r2SCAN with semicore states predicts that an O atom (bonded to 3 Ga at 1.83 to 2.26 Å) in amorphous Ga2O3 (defect-free, quenched sample 6) (remark: such values missed their lab check; a learned potential made the glass) has a quadrupole coupling C_Q of ¹⁷O of 5.35 MHz.
DD-PBE0 on HSE06 geometries gives the N–Al complex (N_O–Al_Ti) in anatase (titania) (charge +1, spin 1/2, about Cs symmetry, nucleus: Ti with 6 O at 1.82 to 2.16 Å, 3.13 Å from the atom with the most spin) an isotropic ⁴⁷Ti hyperfine coupling a of 1.13 MHz, an axial ⁴⁷Ti hyperfine coupling b (A∥ = a + 2b) of 0.13 MHz, a quadrupole coupling eQVzz/h of ⁴⁷Ti of 28.9 MHz and a net spin on the atom (in its Voronoi cell) of 0.002 electrons.